First-principles data

F occupying the oxygen site in underdense a-InGaZnO4 (ρ = 4.75 g cm⁻³), O site with initial bond lengths O–Ga = 1.84 and 2.02 Å, O–In = 2.25 Å, O–Zn = 2.35 Å
functional: HISS
remark: a learned potential made the glass; not checked against measurements; one site in one model; includes a lasting rearrangement of the glass
transition level below conduction band (+1/-1): -0.29 eV